crystal; symmetry; system; method; remark; result
hexagonal ruthenium (Ru); P6_3/mmc, #194; cleavage through a sheet of Co on Ru sites in the (0001) plane, 5.26 Co per nm² or 1 per 3 primitive cells of the plane, neutral cell, cut between atomic planes 2.13 Å apart; PBEsol on rescaled r2SCAN geometries; "the same calculation in r2SCAN missed its lab check; may be of another magnetic state"; "change in relaxed cleavage energy per cobalt atom (energy of segregation from the crystal to the cleaved surface, negative means embrittlement) -0.22 eV; relative shift of the relaxed separation work from the pure-crystal value -3.0 %"
hydroxylated wurtzite ZnO(0001) (5.6 bridging OH/nm²); -; "O atom (in C2H5OZn; bonded to C and Zn) of the adsorbed product of the step O-ZnEt* + N2O → O-Zn(OEt)* + N2 (earlier: ZnEt2 binds at O-H and loses Et as C2H6), coverage 0.92 per nm²"; r2SCAN ΔSCF on r2SCAN+rVV10 geometries; "not checked against measurements; the slab has an unscreened polarization field; the product may have lower forms"; "E_B(O 1s) − E_B(O 1s, O bonded to N in N2O gas) -8.10 eV; initial-state contribution to the oxygen 1s chemical shift from oxygen bonded to nitrogen in N2O vapour -5.50 eV; final-state relaxation contribution to the O 1s chemical shift from oxygen bonded to nitrogen in the free N2O molecule -2.60 eV"
displacement of 2 H2O from [Hf(OH)2(H2O)6]²⁺(aq) by C9H7NO(aq) to form [Hf(C9H6NO)(OH)(H2O)5]²⁺(aq); -; ligand, in any protonation state: 8-hydroxyquinolinate; ωB97M-V/SMD//B3LYP-D4 with no outer waters; not checked against measurements, and ωB97M-V/SMD's mean absolute error on binding constants is 9.3 log units; "log10(K_eq) at T = 25 °C 6.8; standard free energy of reaction (ΔG°_r, 25 °C) -39.0 kJ/mol"
W diffusion along the coincidence interface of Mo(110) with Si-terminated 3C-SiC(111); -; matched at 6:5 surface cells, rotated by 19.5°, SiC strained by 2.3% and 0.2%; DFT-r2SCAN; "this method missed its lab check; an idealized interface"; segregation energy referenced to the solute's lowest-energy site in bulk Mo (negative values favor segregation) 0.00 eV
HfH(cyclo[CCHCHCHCH])Cp(NH)Cl adsorbed on Hf/N-terminated HfN(100); -; -; RPBE//rev-vdW-DF2; "the same calculation in rev-vdW-DF2 missed its lab check; some starts fell apart, so it may be short-lived"; formation energy E_f with respect to solid hafnium and gaseous CH4, HCl, NH3 and H2 7.31 eV
hydrogenated a-SiC containing 42 atom % H (Si40C44H60 supercell); -; reaction Si-H + H2S → Si-SH + H2 of one molecule with one Si-H bond, at one 1.51 Å bond picked as typical, with the attacked Si bonded to 1 H and 3 C, and the leaving H to 1 Si, with the molecule beside it, before it reacts; r2SCAN+rVV10; the glass is a bond-switching model; "net charge on the attacked Si by Bader partitioning 2.76 e; q_Bader(leaving H) -0.67 e; Bader charge on the S atom of the molecule 0.09 e; Bader charge on the transferred H atom -0.05 e"
H interstitial in amorphous In-Ti-O (In:Ti = 5:1); -; 155-atom sample no. 1, Fermi level at the conduction band minimum, against ½H2; DD-PBE0; "a learned potential made the glass; not checked against measurements"; "lowest defect formation energy over all sites, charge state +1 -1.02 eV; defect formation energy at the lowest-energy site (q = -1, only the hydride counted for q = -1) 0.19 eV"
reaction CoCp(CO)2* → Co(CO)2* + (Cp)* on Si-terminated CoSi2(111) precovered with 8.1 Cl per nm²; -; 1.49 nm² cell; harmonic transition-state theory on optB88-vdW//rev-vdW-DF2; "the same calculation in rev-vdW-DF2 missed its lab check on clean surfaces' barriers; the surface itself rearranges; a lower path may have been missed; only an estimate, as no saddle converged; may be too fast, as any rise to the separated fragments isn't counted; DFT didn't follow the whole path"; "lg(k_fwd/s⁻¹) at 200 °C -8.5; lg(k_fwd/s⁻¹) at 300 °C -4.6; lg(k_fwd/s⁻¹) at 400 °C -1.9; log10 of the reactive sticking coefficient at 300 °C, neglecting site blocking by the layer -16.1"